DFT results

We ran r²SCAN on H interstitial in amorphous InGaZnO4 (cooling rate 270 K/ps) (168-atom supercell, sample 7, E_F at the CBM, referenced to ½H2) (remark: a learned potential made the glass; the activation energy is too high, to judge by measurements) and found that its lowest formation energy plus long-range migration barrier (charge +1) is 0.14 eV.